DD-PBE0 on HSE06 geometries predicts that Ga on Mg's site next to Sc on Mg's site in MgO (space group Fm-3m) (charge -1, spin 1/2, about C2v symmetry, nucleus: O with 4 Mg at 1.89 to 2.14 Å and 1 Sc at 2.15 Å, 2.15 Å from the atom with the most spin, mean of 2 alike) has an isotropic ¹⁷O hyperfine constant A$_{iso}$ of -3.53 MHz, an electron–nuclear dipolar coupling constant T for ¹⁷O (A∥ = A$_{iso}$ + 2T) of -3.05 MHz, a ¹⁷O quadrupole coupling constant of 2.08 MHz and an integrated spin magnetization in the atom's Voronoi volume of 0.031 electrons.
r2SCAN meta-GGA predicts that the sulfur–vacancy pair ($\mathrm{S_{Ge}}$–$\mathrm{v_{Ge}}$) in diamond-cubic germanium (space group Fd-3m) (at the measured lattice, charge -2, C3v symmetry, atom: the defect's S, with 3 Ge as neighbours) (remark: a nearby empty level may soften the modes too much) has an Einstein frequency along the stiffest axis (all other atoms fixed) of 236 1/cm, a ν̃_E (intermediate-stiffness axis, all other atoms fixed) of 236 1/cm, an Einstein wavenumber along the softest principal axis (all other atoms fixed) of 182 1/cm and an Einstein frequency along the stiffest axis (all other atoms fixed, 64-site supercell, single k-point) of 238 1/cm.
r2SCAN+rVV10 gives a ferroelectric Pca2_1 Hf$_{0.5}$Zr$_{0.5}$O$_2$(001) film sandwiched between Ti-terminated TiN(111) electrodes under short-circuit conditions (thickness 8 cation planes, ordered alloy, rock-salt TiN strained to the film's in-plane lattice, abrupt single-domain, P relative to the cubic fluorite reference, W in place of the metal of the top interface's first electrode plane, P oriented toward the top interface) (remark: the same calculation in HSE06 missed its lab check) a Φ$_n$ (P pointing away from the interface) of 0.97 eV, an electron barrier height for polarization directed toward the interface of 1.60 eV, a Φ$_p$ (P pointing away from the interface) of 3.64 eV and a φ$_{Bp}$ at the interface where P points from the film into the electrode of 3.01 eV.
r2SCAN+rVV10//rev-vdW-DF2 predicts that the reaction Si3H8* → SiH3SiHSiH3* + H* on Co/Si-terminated CoSi(100) precovered with 4.3 PF3 per nm² (1.17 nm² cell) (remark: not checked against measurements; an adsorbate has partly split; the slab's lower magnetic state isn't used) has a surface reaction energy ΔE, each adsorbate in its own cell of -0.12 eV.
DFT-LDA predicts that perovskite CaTiO3 with 2 K for Ca and 1 O vacancy in 8 formula units (lowest arrangement found, stress-free, space group Pm, pseudocubic axes a ≤ b ≤ c) (remark: not checked against measurements) has a lattice parameter a of 3.783 Å, a b of 3.793 Å, a cell parameter along the c axis of 3.797 Å and a volume per formula unit of 54.48 Å^3.
a collision-limit estimate on CCSD(T)//PBE0-D3(BJ) gives the gas-phase reaction [Hf(SiH3)4]2 → 2 Hf(SiH3)4 (remark: not checked against measurements) a log10 of the upper-bound first-order rate constant (s⁻¹) in the high-pressure limit at 200 °C of -24.9, a log10 of the upper-bound first-order rate constant (s⁻¹) in the high-pressure limit at 300 °C of -16.3 and a log10 of the upper-bound first-order rate constant (s⁻¹) in the high-pressure limit at 400 °C of -10.2.
r2SCAN meta-GGA gives the metal atom (of those within 4 Å) whose 1s level changes most at an O vacancy (charge +2) in a-Ga-Zn-O (cation ratio Ga:Zn = 1:1) (remark: such values missed their lab check; a learned potential made the glass; some sites include a lasting rearrangement of the glass) a mean abs(C_Q) of ⁷¹Ga for 9 sites with Ga as that atom of 36.1 MHz, a minimum absolute ⁷¹Ga quadrupolar coupling constant C_Q among 9 sites where that atom is Ga of 17.3 MHz, a highest gallium-71 quadrupolar coupling magnitude C_Q across 9 sites where the atom is gallium of 61.0 MHz and a 1σ width of the distribution of ⁷¹Ga quadrupolar coupling magnitudes C_Q over 9 sites where that atom is gallium of 18.0 MHz.
HISS predicts that V_N near the Si$_3$N$_4$/Al$_{0.25}$Ga$_{0.75}$N interface on the polar faces of Al$_{0.25}$Ga$_{0.75}$N (1.4 Å into the amorphous Si3N4 from interface 2, the N face, (000-1), of Al0.25Ga0.75N against Si3N4, total charge +1, reaction: the N vacancy + H2 → 2 H on its cations) (remark: one path at one site in one model; the bonds that change differ from those named; not checked against measurements) has a reverse energy barrier of 1.39 eV.
r2SCAN meta-GGA predicts that α-Ga$_2$O$_3$:Nb (R-3c) with 1.56% of Ga replaced by Nb (6.5 × 10^20 cm^-3) (neutral dopants on a regular lattice, r2SCAN cell of the dopant-free crystal, SOC off) (remark: not checked against measurements; one dopant per cell can't show mixed charge states; dopant states pin the Fermi level, so the carrier count is an estimate) has a number of delocalised electrons contributed per dopant of 0.23.
optB86b-vdW on r2SCAN geometries gives vacancy-mediated cadmium diffusion in nickel disilicide (space group Fm-3m) (substituting for Si, as a complex with a vacant Si site) (remark: not checked against measurements) a vacancy–solute binding energy, positive for attraction of -0.19 eV.
PBEsol on HSE06 geometries gives a substitutional platinum impurity paired with a substitutional selenium impurity ($\mathrm{Pt_{Si}}$–$\mathrm{Se_{Si}}$) in diamond cubic silicon (charge 0, spin 1, about C3v symmetry, nucleus: Si with 3 Si at 2.34 to 2.36 Å and 1 Se at 2.42 Å, 3.92 Å from the atom with the most spin, mean of 3 alike) (remark: the ground state is unsure; a mean over unlike nuclei or directions; not a gapped ground state in this method; sensitive to the k-mesh) an integrated spin magnetization in the atom's Voronoi volume of 0.081 electrons.
r2SCAN on HSE06 geometries predicts that F on N's site next to P on N's site in wurtzite GaN (space group P63mc) (charge +1, spin 1/2, about C1 symmetry) (remark: this charge is never the stable one) has a net spin magnetization summed over all F sites of 0.10 electrons, a net spin magnetization summed over all Ga sites of 0.53 electrons, a net spin magnetization summed over all N sites of 0.34 electrons and a net spin magnetization summed over all P sites of 0.03 electrons.
DD-r2SCAN predicts that Mn on Ti's site in anatase TiO2 (space group I41/amd) (net spin 4 μB at charge -1 and 5 μB at charge -2) (remark: a lower electronic state was found; the host also self-traps holes; such values missed their lab check) has a spectral width of the emission at T = 0 K (h⁺ capture, initial q = -2) of 0.61 eV.
r2SCAN-D4//ωB97X-D3(BJ) predicts that the oxygen-transfer redox reaction Pt(CH$_3$)$_2$(CO)$_2$(g) + N$_2$O(g) → PtO(CH$_3$)$_2$(CO)$_2$(g) + N$_2$(g) (remark: the same calculation in ωB97M-V missed its lab check on activation energies; a far lower saddle may exist) has an activation enthalpy at 298 K relative to the separated reactants on the singlet surface of 218.9 kJ mol⁻¹.
r2SCAN+rVV10//rev-vdW-DF2 predicts that N$_2$O* → N$_2$* + O* on Mo(110) already carrying 1.8 × 10¹⁴ CH$_2$CHCHCH$_2$/cm² (surface cell area 1.12 nm²) (remark: not checked against measurements; the layer rearranges into a higher form than its reference, and a lower one may exist; an adsorbed state may be short-lived; it may split as it lands; the layer has a lower arrangement that the search missed) has a surface reaction energy ΔE, each adsorbate in its own cell of -3.68 eV.
HSE06 hybrid DFT gives Pt replacing one Si atom near the interface of the Si$_3$N$_4$/Si(001) stack after H addition (3.9 Å from interface 1 on the Si side) (remark: one site in one model) a spin-only total magnetic moment of the supercell, charge state 0 of 1 μB and a max. Hirshfeld spin per atom (Pt, q = 0) of 0.21 μB.
PBE0-D3(BJ)/SMD//B3LYP-D4 gives the aqueous reaction HF + SiH2F(SiH3) → SiHF2(SiH3) + H2 (undissociated molecules at 1 mol/L in pure water, no explicit solvent) (remark: checked against only a few measurements; the continuum hydrates HF too weakly) a Δ$_r$G(25 °C) of -98.9 kJ mol⁻¹.
LAK on r2SCAN geometries predicts that an In atom (neighbours O at 2.07, 2.09, 2.18 and 2.21 Å; nearest metal Zn at 2.99 Å; 2.61 Å from the defect) at an O vacancy holding one H (charge 0; as H on metal; the missing O was bonded to 2 In and 2 Zn; nearest metals In at 2.0 Å, Zn at 2.1 Å, Zn at 2.3 Å, In at 2.6 Å and Zn at 2.7 Å) in a-In-Zn-O (cation ratio In:Zn = 1:3) (remark: a learned potential made the glass; it may ionize in a larger cell; this form is never the stable one in HSE06) has a spin-up minus spin-down s-electron count in the atomic PAW sphere of 0.034 electrons, a p-orbital spin population in the atom's PAW sphere of 0.039 electrons and a d-orbital spin population in the atom's PAW sphere of 0.013 electrons.
r2SCAN+rVV10 predicts that a single Hf adatom at an A step (with a square microfacet) of Ni(111) (remark: this method missed its lab check on metal adatoms) has an atomic adsorption energy at the ascending step edge, relative to the free atom (negative if bound) of -7.624 eV.
transition-state theory on RPBE with r2SCAN+rVV10's prefactor gives a single Mo adatom on Al(111) with Si in a quarter of its top layer (remark: not checked against measurements; the adatom is metastable, as it's lower once it enters or rearranges the surface; the added element's arrangement is assumed; the prefactor is assumed, and may be tenfold off; only a scale, as the barrier is under 3 kT) a per-path rate constant for adatom exchange with a surface atom at 250 °C of 1.2e+12 s⁻¹ and a per-path rate constant for adatom exchange with a surface atom at 400 °C of 1.9e+12 s⁻¹.
harmonic transition-state theory on optB88-vdW//rev-vdW-DF2 gives the reaction SiH$_3$N(CH$_3$)$_2$* → SiH$_2$N(CH$_3$)$_2$* + H* on Si-terminated CoSi$_2$(111) precovered with 3.4 acac per nm² (1.49 nm² cell, acac: acetylacetonate) (remark: the same calculation in rev-vdW-DF2 missed its lab check on clean surfaces' barriers; the surface itself rearranges; the layer rearranges into a lower form than its reference; an adsorbed state may be short-lived; it may split as it lands; the layer has a lower arrangement that the search missed; counts from the reactant's rearranged layer; the top may be too high, as its layer is in a higher form than the reactant's; may be too fast, as any rise to the separated fragments isn't counted) a log10(k$_f$/s⁻¹) at 200 °C of -1.9, a log10(k$_f$/s⁻¹) at 300 °C of 0.0 and a log10(k$_f$/s⁻¹) at 400 °C of 1.4.
HSE06-D3(BJ)//r2SCAN+rVV10 gives the reaction B(C2H5)3(g) + H* → B(C2H5)2* + C2H6(g) (exchange with a surface group; the molecule's C atom bonds to the surface group's H atom, and the rest of the molecule stays on the surface) at a surface N adatom on H-covered AlN(0001)-2×2 with N adatoms (1.00 nm² supercell) (remark: not checked against measurements) an overall reaction energy ΔE (isolated reactants → isolated products) of -1.43 eV, a ΔE (separated reactants → adsorbed products, before desorption) of -1.84 eV and an energy required to desorb the gaseous product of 0.40 eV.
rev-vdW-DF2//r2SCAN+rVV10 gives the reaction C2H5* + H* → C2H6(g) (recombinative desorption) at two top atoms that face each other across a trough (Ga-C2H5 and Sb-H) on GaSb (110) surface, otherwise clean (1.58 nm² surface cell) (remark: r2SCAN+rVV10 missed its lab check on barriers) an activation energy E$_a$ of 0.93 eV and a barrier for the back reaction of the adsorbed products of 1.91 eV.
r2SCAN+rVV10 predicts that a rutile-type SnO$_2$(110) slab with 2.3 HF per nm² adsorbed on its originally bare surface (1.29 nm² surface cell) (remark: sensitive to the slab's thickness) has a shift of the vacuum level from the unmodified surface, relative to the potential deep in the slab of 0.11 eV.
HSE06-D3(BJ)//r2SCAN+rVV10 with a ωB97M-V cluster correction gives the etch step (*O)SiF3 + H2O(g) → *OH + SiF3(OH)(g) (H2O breaking the last Si-O back bond; once the site has reacted with 2 HF) on SiO$_2$ (amorphous, free surface OH: 1.4 nm⁻²) (initial d(Si-F) = 1.56, 1.57, 1.58 Å and d(Si-O) = 1.59 Å at the reacting Si, 1.59 Å bond broken, cell area 1.45 nm²) (remark: not checked against measurements; one patch of a glass that a learned potential made; one site of one small amorphous model; the surface is metastable, as it has a lower form) a reactant adsorption energy (negative if bound) of -0.56 eV, an overall reaction energy (isolated reactants to isolated products) of 0.46 eV, an energy of the adsorbed products relative to the separated reactants of -0.37 eV and an E$_{des}$ of the gaseous product of 0.82 eV.
r2SCAN meta-GGA gives substitutional nitrogen (N_O) with additional hydrogen near the a-HfO$_2$/a-In$_2$O$_3$ heterointerface (2.3 Å from interface 1 on the amorphous In$_2$O$_3$ side) (remark: one site in one model; the passivant doesn't stay bonded at the defect; its depth differs with its charge; this method missed its lab check) an equilibrium O-H bond length, charge state +6 of 1.004 Å, an oxygen–hydrogen harmonic stretching wavenumber, charge state +6 of 2931 1/cm, an anharmonic ν̃(O–H) stretch, charge state +6 of 2430 1/cm, a harmonic ν̃(O–D) for defect charge +6 of 2133 1/cm and an anharmonic ν(O-D), q = +6 of 1883 1/cm.
rev-vdW-DF2 predicts that Al(C5H7O2) adsorbed on Rh(100) (acac: acetylacetonate) has a nearest surface Rh distance from adsorbate Al of 2.44 Å, a nearest surface Rh distance from adsorbate C of 2.18 Å, a nearest surface Rh distance from adsorbate O of 2.02 Å, a d$_{max}$(C-C) within the adsorbate of 1.51 Å, a d$_{max}$(C-O) within the adsorbate of 1.39 Å and an aluminum–carbon bond length in the adsorbate of 2.47 Å.
rev-vdW-DF2 with HSE06 band edges predicts that an interstitial platinum atom ($\mathrm{Pt_{i}}$) in antimonselite (antimony triselenide) (atoms exchanged with reservoirs of the pure elements) (remark: a lower state may be missing; not checked against measurements) has a formation energy with the Fermi level at midgap of 0.79 eV and a lowest-formation-energy charge state at midgap of 0.00 e.
HSE06 hybrid DFT gives molybdenum replacing aluminum ($\mathrm{Mo_{Al}}$) in Al$_2$SbAs (space group P-4m2) (alloy with an ordered atomic arrangement) a 300 K emission peak width (FWHM) for capture of a CBM electron by the +1 charge state of 0.27 eV.
rev-vdW-DF2//r2SCAN+rVV10 gives the reaction H* + Br* → HBr(g) (recombinative desorption) at neighbouring atoms of two dimers in one row (Ge-H and Sn-Br) on otherwise H-terminated Ge(001)-(2×1) (2.56 nm² surface cell) (remark: not checked against measurements) an E$_{rxn}$ to fully separated products of 1.90 eV, a surface reaction energy excluding product desorption of 1.89 eV and a ΔE$_{des}$ of the gaseous product of 0.01 eV.
HSE06 hybrid DFT gives La on Ca's site next to a vacancy of Ca in CaF2 (space group Fm-3m) (in its lowest form at each charge) (remark: the supercell may bias an open shell's anisotropy; not checked against measurements) a minimum dE_f/dε over defect orientations for biaxial tensile strain in the (001) plane, charge state 0 of -157 meV/%, a max. slope of formation energy vs. (001) biaxial tensile strain across orientational variants of the defect, charge 0 of -107 meV/%, a strain derivative of the defect formation energy for uniaxial stress along [110] (tensile strain positive), charge state 0, minimum over defect orientations of -51 meV/% and a maximum ∂E$_{form}$/∂ε over orientations, uniaxial tension along [110] with lateral relaxation, charge state 0 of -28 meV/%.
DFT (PBEsol) predicts that the band of the symmetric Ru-Al stretch of Al bonded to C, O and three Ru (mixed with the skeletal bend at Al bonded to C, O and three Ru; motion of the slab's own bonds; one mode per cell) at the reacting site after the step AlMe2(OiPr) → AlMe(OiPr)* + Me* on bare ruthenium (0001) substrate (cell area 1.0 nm²) (remark: the product may have lower forms) has a mean bond length ⟨r⟩ of the stretching bonds of 2.572 Å.